Simulation summary

r²SCAN gives orthorhombic BeHgCdTe3 (space group Imm2) (in the BeHgZnTe3 lattice) a lowest optical phonon at the zone centre (negative if imaginary) of 12.41 cm⁻¹.